1. WS2 with 10^19.2 tantalum dopant atoms per cubic centimetre, synthesized at 700 °C with the anion share set to 0: VASP (PBEsol with hybrid band edges) common logarithm of the number of holes per cubic centimeter 17.83, chemical potential excess over saturation -0.539 eV
2. 4H-SiC, doped with 10^18.4 cm⁻³ Al, grown at 1600 °C with anion share 1: HSE06 defect energies in mass action common logarithm of the number of holes per cubic centimeter 17.34, log₁₀ of the concentration of compensating charges in cm⁻³ 12.8, chemical potential excess over saturation -0.754 eV